WBeC (space group Pnma, no. 62) was studied in r2SCAN, where its net spin moment equals 0.00 Bohr magnetons per atom. Within r²SCAN+U, InTiF4 (space group P21, no. 4) (remark: the magnetic order is undecided) is found to have a net spin moment of 0.17 Bohr magnetons per atom. ScPdB (space group Pmmm, no. 47) was studied in r2SCAN, where its net spin moment equals 0.00 Bohr magnetons per atom. Within r²SCAN+U, Ca4Mg3FeSi8O24 (space group P1, no. 1) (remark: the magnetic order is undecided) is found to have a net spin moment of 0.10 Bohr magnetons per atom. Within r²SCAN+rVV10, CrMo5Te8 (space group P1, no. 1) is found to have a net spin moment of 0.14 Bohr magnetons per atom. Fe4Ni4N (space group I4/mmm) was studied in r2SCAN, where its net spin moment equals 1.50 Bohr magnetons per atom. Within r²SCAN+U, Co2GeO5 (space group P21/c, no. 14) is found to have a net spin moment of 0.00 Bohr magnetons per atom. BeMnAl2O6 (space group Pnma, no. 62) was studied in HSE06, where its net spin moment equals 0.00 Bohr magnetons per atom. Within r²SCAN+rVV10, PbS (space group P63/mmc) is found to have a net spin moment of 0.00 Bohr magnetons per atom. Within r²SCAN+U, Cu9Mg8Fe3Sb4O27 (space group P-62m, no. 189) (remark: the magnetic order is undecided) is found to have a net spin moment of 0.10 Bohr magnetons per atom. HfNi4As4 (space group Imm2) was studied in r²SCAN+rVV10, where its net spin moment equals 0.00 Bohr magnetons per atom. TiGe2N4 (space group P-3m1, no. 164) was studied in r2SCAN, where its net spin moment equals 0.00 Bohr magnetons per atom. Sc2WTe5 (space group P-1) was studied in r²SCAN+rVV10, where its net spin moment equals 0.00 Bohr magnetons per atom. Within r²SCAN+rVV10, Mn2Au3 (space group I4/mmm) is found to have a net spin moment of 0.00 Bohr magnetons per atom. Within r2SCAN, Rh3Pt5Zn4 (space group P4/mmm, no. 123) is found to have a net spin moment of 0.00 Bohr magnetons per atom. MnTaNb2S6 (space group P1, no. 1) was studied in r²SCAN+rVV10, where its net spin moment equals 0.00 Bohr magnetons per atom. MnCoAl2 (space group Imma) was studied in r2SCAN, where its net spin moment equals 0.00 Bohr magnetons per atom. Within r2SCAN, V3W5Cu2 (space group P4/nmm) (remark: the magnetic order is undecided) is found to have a net spin moment of 0.00 Bohr magnetons per atom. GaTiN (space group P3m1, no. 156) was studied in r2SCAN, where its net spin moment equals 0.00 Bohr magnetons per atom. Within r²SCAN+rVV10, Ga2Sn2O5 (space group P21, no. 4) is found to have a net spin moment of 0.00 Bohr magnetons per atom. Within r²SCAN+U, Fe2TiO5 (space group Cc, no. 9) is found to have a net spin moment of 0.00 Bohr magnetons per atom. Within r²SCAN+U, Mg11V5O16 (space group R-3m, no. 166) is found to have a net spin moment of 0.00 Bohr magnetons per atom. Within r2SCAN, GeNbO (space group I4/mmm) is found to have a net spin moment of 0.00 Bohr magnetons per atom. Within r2SCAN, ordered Sr0.5Ca0.5HfO3 (space group Pmc21, no. 26) is found to have a net spin moment of 0.00 Bohr magnetons per atom.